DFT results

1. HfZrCSi (space group Pm): r²SCAN average distance d$_{avg}$ from Zr to the 2 nearest atoms 2.305 angstrom